Compound	System	Theory	Remark	Result
bixbyite diindium trioxide	Hf_{In}–Oᵢ complex, charge 0, spin 1/2, on the In site with 6 O at a mean 2.19 Å, about C1 symmetry, nucleus: In with 6 O at 2.10 to 2.23 Å, 2.1 Å from the atom with the most spin	hybrid DFT (HSE06)	this charge is never the stable one; the isotropic part lacks core polarization	isotropic ¹¹⁵In hyperfine coupling a -68.3 MHz; axial ¹¹⁵In hyperfine coupling b (A∥ = a + 2b) -1.77 MHz
6-atom titanium nucleus on the clean RuAl(110) surface	no reaction with the surface	RPBE	the same calculation in r2SCAN+rVV10 missed its lab check	energy of the heaped or upright form less the flat-lying form 1.86 eV